DFT results

Formula	Space group	Case	Method	Remark	Result
Al3Ga2BAs6	Pm	neutral Ga vacancy (site 1 of 2), 24 atoms/cell	r2SCAN meta-GGA	doubtful: the cell, or its vacuum, may be too small for this result	mean outward shift of the defect site's first shell of neighbours 0.110 Å; largest shift of a host atom 0.636 Å
AgLiCl2	I-42d	neutral Li vacancy, 32 atoms/cell	r2SCAN meta-GGA	-	mean outward shift of the defect site's first shell of neighbours -0.080 Å; largest shift of a host atom 0.404 Å
Al4Au8Y	P-1	neutral Al vacancy, 26 atoms/cell	r2SCAN meta-GGA	-	mean outward shift of the defect site's first shell of neighbours -0.049 Å; largest shift of a host atom 0.150 Å
ordered Ga0.125Al0.875N	Fmm2	neutral Al vacancy (site 2 of 4), 48 atoms/cell	r2SCAN meta-GGA	-	mean outward shift of the defect site's first shell of neighbours 0.179 Å; largest shift of a host atom 0.268 Å
Pt5YMg4	P4/mmm	neutral Pt antisite on the Mg site (10-fold site), 40 atoms/cell	r2SCAN meta-GGA	-	mean outward shift of the defect site's first shell of neighbours -0.010 Å; largest shift of a host atom 0.232 Å
Ti2Si3C5	Imm2	neutral C vacancy (next to 1 Si and 3 Ti), 50-atom cell	r2SCAN meta-GGA	-	mean outward shift of the defect site's first shell of neighbours -0.072 Å; largest shift of a host atom 0.121 Å
ordered PbS0.5Se0.5	P4/mmm	neutral S vacancy, 32 atoms/cell	r2SCAN meta-GGA	-	mean outward shift of the defect site's first shell of neighbours -0.106 Å; largest shift of a host atom 0.379 Å
GeSi6	R-3m	neutral Ge vacancy, 42 atoms/cell	r2SCAN meta-GGA	doubtful: a label or description may not fit the structure that was computed	mean outward shift of the defect site's first shell of neighbours -0.568 Å; largest shift of a host atom 1.880 Å
ZnHg2CdTe4	P-42m	neutral Zn antisite on the Hg site, 32 atoms/cell	r2SCAN meta-GGA	-	mean outward shift of the defect site's first shell of neighbours -0.157 Å; largest shift of a host atom 0.157 Å
TiTa2Sr3O9	P-3m1	neutral Ti antisite on the Sr site (site 2 of 2), 45 atoms/cell	r2SCAN meta-GGA	-	mean outward shift of the defect site's first shell of neighbours 0.046 Å; largest shift of a host atom 0.388 Å
SnTi2TaSe8	P3m1	neutral Se vacancy (site 2 of 8), 36 atoms/cell	r2SCAN+D3(BJ)	-	mean outward shift of the defect site's first shell of neighbours -0.061 Å; largest shift of a host atom 0.649 Å
IrFe3	Fm-3m	neutral Fe vacancy (next to 8 Fe), 32 atoms/cell	r2SCAN meta-GGA	-	mean outward shift of the defect site's first shell of neighbours -0.069 Å; largest shift of a host atom 0.069 Å
KIBr2	R-3m	neutral K vacancy, 28-atom cell	r2SCAN meta-GGA	-	mean outward shift of the defect site's first shell of neighbours -0.159 Å; largest shift of a host atom 0.177 Å
ScRbTe2	R3m	neutral Rb vacancy, 28 atoms/cell	r2SCAN meta-GGA	-	mean outward shift of the defect site's first shell of neighbours -0.005 Å; largest shift of a host atom 0.130 Å
Mn2Pt9Sn	P4/mmm	neutral Pt vacancy (site 4 of 4), 24-atom cell	r2SCAN meta-GGA	-	mean outward shift of the defect site's first shell of neighbours -0.035 Å; largest shift of a host atom 0.141 Å
Zn5NiSc6	Cmmm	neutral Sc vacancy (next to 1 Ni, 6 Sc and 7 Zn), 36 atoms/cell	r2SCAN meta-GGA	-	mean outward shift of the defect site's first shell of neighbours -0.073 Å; largest shift of a host atom 0.331 Å
Pd14MnMg	P4/mmm	neutral Pd vacancy (site 2 of 5), 32 atoms/cell	r2SCAN meta-GGA	-	mean outward shift of the defect site's first shell of neighbours -0.037 Å; largest shift of a host atom 0.045 Å
LaYP2	P4/mmm	neutral P vacancy (next to 4 La and 2 Y), 32-atom cell	r2SCAN meta-GGA	-	mean outward shift of the defect site's first shell of neighbours 0.065 Å; largest shift of a host atom 0.154 Å
RuNb7	I4/mmm	neutral Nb vacancy (site 3 of 3), 32 atoms/cell	r2SCAN meta-GGA	doubtful: the result may have an error that comes from the set-up or the analysis	mean outward shift of the defect site's first shell of neighbours -0.021 Å
Zr4AlC2Sb	P-6m2	neutral Zr-on-Sb antisite, 32-atom cell	r2SCAN meta-GGA	-	mean outward shift of the defect site's first shell of neighbours 0.020 Å; largest shift of a host atom 0.076 Å
Al2ZnCu3	Imma	neutral Cu vacancy (14-fold site), 24 atoms/cell	r2SCAN meta-GGA	-	mean outward shift of the defect site's first shell of neighbours -0.044 Å; largest shift of a host atom 0.138 Å
Cr3B2	P4/mbm	neutral B vacancy, 30 atoms/cell	r2SCAN meta-GGA	doubtful: the result may have an error that comes from the set-up or the analysis	mean outward shift of the defect site's first shell of neighbours -0.019 Å
Sn2Pd3Sc2	R3m	neutral Sc vacancy (11-fold site), 28 atoms/cell	r2SCAN meta-GGA	-	mean outward shift of the defect site's first shell of neighbours -0.017 Å; largest shift of a host atom 0.130 Å
La8As3Se5	R-3m	neutral Se vacancy (site 1 of 3), 32-atom cell	r2SCAN meta-GGA	-	mean outward shift of the defect site's first shell of neighbours 0.004 Å; largest shift of a host atom 0.034 Å